Simulation summary

O in-diffusion at the N-terminated ε-TaN(10-11) surface, 4 O adatoms per cell (4.8 per nm²), the least tightly bound one going from its lowest-energy absorbed state up to 2.15 Å deep to the lowest-energy one 2.15–4.3 Å deep, the rest staying on the surface
functional: BEEF-vdW on rescaled rev-vdW-DF2 geometries
remark: not checked against measurements; metastable, as a structure with another adatom moved lies lower; the saddle leads to a state with a displaced host atom
energy barrier for the entire pathway, neglecting zero-point vibrational energy: 2.59 eV

tetragonal P42/nmc Hf0.5Zr0.5O2 co-doped with Al on 6.25% of cation sites and H on 3.12% of anion sites, σ = 0, single SQS configuration, Hf15Zr15Al2O62H2
functional: DFT (PBEsol)
remark: the same calculation in r2SCAN+rVV10 missed its lab check; the tetragonal cell is distorted, and is tetragonal only on average; the cell is held, and may deform if free; linear only in small fields; functionals disagree widely
direction-averaged clamped-strain static permittivity: 27.8
lowest principal static κ at fixed strain: 19.3
ε_2^S (static, ε_1^S ≤ ε_2^S ≤ ε_3^S, principal values): 25.9
largest principal static dielectric constant at fixed strain: 38.3

amorphous oxide with a metal composition of In:Ga:Zn = 1:3:2, O atom (bonded to 1 In and 2 Ga at 1.84 to 2.18 Å), quenched sample no. 6, free of defects
functional: LAK on r²SCAN geometries
remark: such values missed their lab check; a learned potential made the glass
C_Q (e²qQ/h) of ¹⁷O: -3.47 MHz

AlN(0001) with 75% F coverage relative to the top-layer Al sites, C atom (bonded to 3 H and Ga, and to Al of the surface; C-Ga 2.00 Å, C-surface Al 2.13 Å) of intact adsorbed GaMe3, θ = 1.00 nm⁻²
functional: r²SCAN ΔSCF on r²SCAN+rVV10 geometries
remark: its lab check passed, but had no case like this; the slab has an unscreened polarization field; the slab's own field lowers the top's lines by roughly 0.55 eV against the substrate's; at best metastable, as a reacted form is lower; a bond of the surface opens
C 1s BE (vs. E_vac of the adsorbate-free surface, one-point calibration to experiment): 290.24 eV

wurtzite Zn0.67Mg0.33O with Sc on 12.5% of the cation sites and compensating vacancies on 6.25% of the cation sites, stress-free, one quasi-random Zn23Mg16Sc6O48 cell, single domain
functional: DFT (r2SCAN)
remark: not checked against measurements
piezoelectric coefficient e31: -0.45 C/m2
piezoelectric coefficient e15: -0.31 C/m2
effective e31 of a clamped film: -2.36 C/m2

Al(hfac) adsorbed on Al/Cu-terminated θ-CuAl2(101), hfac: hexafluoroacetylacetonate
functional: rev-vdW-DF2
remark: this method missed its lab check
E_f [Al(s)/H2O(g)/CH4(g)/HF(g)/H2(g) references]: 7.10 eV

Si(100)-(2×1) with one OH and one H on each dimer (OH all on the same side of the row) and adsorbed WCl6, coverage 0.85 per nm², reacted: WHCl6 (with H from the surface, on Si)
functional: HSE06-D3//r²SCAN+rVV10
remark: not checked against measurements; the surface is metastable, as it has a lower form; other products may be lower
reactive adsorption energy from the gas (negative if exothermic): -1.89 eV

Al(CH3O)I2 adsorbed on Al-terminated D023-ZrAl3(110)
functional: detailed balance with unit sticking on optB88-vdW//rev-vdW-DF2
remark: the same calculation in rev-vdW-DF2 missed its lab check on binding energies
log₁₀ of the desorption rate coefficient in s⁻¹ at 200 °C: -13.3
log₁₀ of the desorption rate coefficient in s⁻¹ at 300 °C: -7.8
log₁₀ of the desorption rate coefficient in s⁻¹ at 400 °C: -4.0